N2NbTi (space group R-3m, No. 166); MACE-MPA-0 (machine-learned potential); formation energy per atom -1.4 eV per atom
Hf2Zr3S10 (space group C2/m); DFT-PBE; formation energy per atom -1.3 eV per atom